r²SCAN predicts that the (301) surface of Ni8Ir in I4/mmm (ending in Ni8Ir over Ni8Ir) has a workfunction of 5.00 eV.